HSE06 with spin–orbit coupling gives Ba5Sb2OSe [P4/mmm] an undoped Seebeck coefficient at 600 K of -23 μV/K and an undoped Seebeck coefficient at 900 K of -38 μV/K.